{"compound": "Pt2NiCuAl4", "space_group": "#38", "method": "DFT-r2SCAN", "calculated band-gap energy [eV]": 0.00}
{"compound": "GaSb3Te6", "system": "two-dimensional crystal", "method": "DFT-PBEsol", "remark": "doubtful: it includes the strain energy of another functional's geometry", "formation energy per atom [eV per atom]": -0.07}
{"compound": "Pt2Ni2SiGe3", "space_group": "#6", "method": "MACE-MPA-0 (machine-learned potential)", "softest optical mode frequency at q = 0 (negative if unstable) [cm-1]": 69.11}
{"compound": "SrMgSe2", "space_group": "#166", "system": "(0001)-plane biaxial strain: -0.75%", "method": "DFT-PBEsol", "static dielectric constant κ": 13.8}
{"compound": "Pb5SeTe4", "space_group": "#166", "method": "DFT-HSE06", "calculated lowest direct bandgap [eV]": 1.003}
{"compound": "VPtNi", "space_group": "#44", "system": "[100] axis strained uniaxially by -1%", "method": "DFT-PBEsol", "unit cell dimension a [Å]": 2.626, "b [Å]": 3.640, "cell parameter along the c axis [Å]": 7.907, "density [g/cm^3]": 13.39, "average nearest-neighbor distance [Å]": 2.578, "shortest V nearest-neighbour distance [Å]": 2.568}
{"compound": "BiBPAs", "space_group": "#160", "method": "PET-OMAD-S (machine-learned potential)", "remark": "without LO-TO splitting", "top zone-centre optical mode [cm-1]": 621}
{"compound": "WMo3S8", "space_group": "#25", "method": "PET-MAD-S 1.6+D3(BJ) (machine-learned potential)", "softest optical mode frequency at q = 0 (negative if unstable) [cm-1]": 34.08}
{"compound": "MoReS4", "system": "two-dimensional crystal, in-plane εxx = εyy = +4%", "method": "PBE+SOC", "near-Fermi-level density of states (DOS, window half-width ≈ 0.2 eV) [states/eV per atom]": 0.453}
{"compound": "CeNiSi2", "space_group": "#63", "observed": "density = 6.12 g/cm³ (CeNiSi2 type, X-ray density, X-ray diffraction)", "method": "DFT-PBE", "unit cell dimension a [Å]": 4.112, "b [Å]": 16.32, "cell parameter along the c axis [Å]": 4.060, "density [g/cm^3]": 6.216, "average nearest-neighbor distance [Å]": 2.503, "shortest Si nearest-neighbour distance [Å]": 2.298}
{"compound": "Na3CrF6", "space_group": "#14", "method": "PBE+U", "net magnetization [Bohr magnetons per atom]": 0.30}
{"compound": "NaCuI2O6", "space_group": "Pc", "method": "DFT-HSE06", "calculated band-gap energy [eV]": 2.25}
{"compound": "HfZr", "space_group": "#221", "method": "SCAN", "near-Fermi-level density of states (DOS, window half-width ≈ 0.2 eV) [states/eV per atom]": 1.693, "Fermi velocity averaged over the Fermi surface [10⁵ m/s]": 3.993, "energy relative to the CuPt-type phase [meV per atom]": 74.30}
{"compound": "Cr3Fe3Ge2", "space_group": "#38", "method": "DFT-PBEsol", "maximum first-shell Cr–neighbour separation r_max [Å]": 2.671}
{"compound": "Sn2Si3", "space_group": "#44", "system": "(100)-plane biaxial strain: +1%", "method": "DFT-r2SCAN", "calculated band-gap energy [eV]": 0.00}
{"compound": "WVSn2S8", "space_group": "#12", "method": "DFT-r2SCAN", "near-Fermi-level density of states (DOS, window half-width ≈ 0.4 eV) [states/eV per atom]": 0.460}
{"compound": "HfZrO4", "space_group": "#115", "system": "pressure: 5 GPa", "method": "HSE06@PBE", "calculated band-gap energy [eV]": 6.26}
{"compound": "Mn7Co", "space_group": "#47", "method": "PET-OMat-S (machine-learned potential)", "softest optical mode frequency at q = 0 (negative if unstable) [cm-1]": 60.09}
{"compound": "InAlO3", "space_group": "P63/mmc", "system": "-0.5% uniaxial strain along [0001]", "method": "DFT (LDA)", "calculated band-gap energy [eV]": 2.29}
{"compound": "RuCo2NiSi8", "space_group": "#8", "method": "SevenNet-0 (machine-learned potential)", "remark": "doubtful: it relaxed to a cell whose proportions differ from the given one's by over 8%", "bulk modulus B0 [GPa]": 149}
{"compound": "GaAlSb2", "space_group": "#6", "system": "uniaxially strained by +1.6% along [010], zero transverse strain", "method": "HSE06@PBE", "calculated band-gap energy [eV]": 0.93}
{"compound": "WMoO6", "system": "two-dimensional crystal, in-plane εxx = εyy = +2.4%", "method": "HSE03", "calculated lowest direct bandgap [eV]": 1.518}
{"compound": "GeSi3O8", "space_group": "#5", "system": "[010] axis strained uniaxially by +1.6%", "method": "PBEsol+D3", "calculated band-gap energy [eV]": 4.85}
{"compound": "TiVO4", "space_group": "#14", "method": "DFT (LDA)", "atomic volume [Å3/atom]": 9.8}